- Si–N bond cleavage by aqueous NH<sub>2</sub>O⁻ in the silicon nitride cluster model Si(NHSiH<sub>3</sub>)<sub>3</sub>-NH<sub>2</sub>, 3 additional explicit water molecules, 1 M etchant, associative mechanism: r2SCAN-D4/SMD//B3LYP-D4 (remark: this method missed its lab check) Gibbs energy of the third reaction intermediate (adduct) minus the summed Gibbs energies of the individual reactants at 25 °C 27.4 kJ/mol, ΔG‡ of TS4 (Si–N bond scission) measured from the separated reactants at 25 °C 30.3 kJ/mol
- SiO<sub>2</sub> on InGaZnO<sub>4</sub> (both amorphous), O atom (bonded to 1 H at 0.97 Å and 2 In at 2.09 to 2.13 Å; bonded to the added H; 0.9 Å into the amorphous InGaZnO4 from the interface) at a Ga vacancy with added 2 H (charge +1; 2.1 Å into the amorphous InGaZnO4 from the interface) in a stack: r2SCAN ΔSCF on HSE06 geometries (remark: atoms' shifts narrowly missed their lab check; one small model of the interface; includes a wider rearrangement of the stack; an unsure alignment; atoms move off their sites) O 1s BE shift vs. the same atom without the defect 1.66 eV